Calculated properties

LAK predicts that LaIr2SnSi [I4mm] has a density of states N(E) averaged over approximately EF ± 0.2 eV of 0.303 states/eV per atom.
WC predicts that GaBSi4As2 [I-4] (on the lattice of GaBSi4P2) has a density of states N(E) averaged over approximately EF ± 0.2 eV of 0.050 states/eV per atom.
DFT (LDA) gives tetragonal NbW7 [No. 123] (at 4 GPa) a density of states N(E) averaged over approximately EF ± 0.2 eV of 0.383 states/eV per atom.
DFT (r2SCAN) gives orthorhombic Cu2In3Sn [No. 65] a density of states N(E) averaged over approximately EF ± 0.2 eV of 0.395 states/eV per atom.
DFT-PBEsol predicts that cubic Cs2RbRhO6 [No. 225] has a density of states N(E) averaged over approximately EF ± 0.2 eV of 1.333 states/eV per atom.
rev-vdW-DF2 gives Hf3Se4Te2 [C2/m] (at 1 GPa) a density of states N(E) averaged over approximately EF ± 0.2 eV of 0.166 states/eV per atom.
revTPSS gives ScNiNS [P4/mmm] a density of states N(E) averaged over approximately EF ± 0.2 eV of 0.396 states/eV per atom and an average Fermi velocity of 5.509 10⁵ m/s.
hybrid DFT (HSE06) predicts that trigonal Ni2CuIn2 [No. 164] ((0001) biaxial strain, ε = +3%) has a density of states N(E) averaged over approximately EF ± 0.2 eV of 0.390 states/eV per atom.
PBEsol+SOC gives monoclinic Hf2Co3Ni4 [No. 12] ((010) biaxial strain, ε = -2.4%) a density of states N(E) averaged over approximately EF ± 0.2 eV of 0.936 states/eV per atom, a largest local spin magnetic moment μ_spin of 1.012 μB and a maximum absolute local orbital moment of 0.057 μB.
r2SCAN+SOC gives tetragonal ZrIr6Al [No. 123] (+2% strain along the [001] axis, no transverse cell relaxation) a density of states N(E) averaged over approximately EF ± 0.2 eV of 0.807 states/eV per atom, an elastic strain energy of 7.184 meV/atom and a σ_uniaxial (tensile > 0) of 7.539 GPa.
AM05 gives tetragonal V2RhCo [No. 123] (lattice fixed to that of V2RhPt) a density of states N(E) averaged over approximately EF ± 0.2 eV of 1.315 states/eV per atom and an average Fermi velocity of 3.058 10⁵ m/s.
DFT (r2SCAN) gives orthorhombic La2CuSn6 [No. 38] ((001) biaxial strain, ε = +3%) a density of states N(E) averaged over approximately EF ± 0.2 eV of 0.303 states/eV per atom, an elastic strain energy of 17.17 meV/atom and a ⟨σ∥⟩ (tension positive) of 3.292 GPa.